Calculated properties

Mg2SnSe4 (space group I-42m) by r²SCAN+SOC -> m_e* 0.30 m₀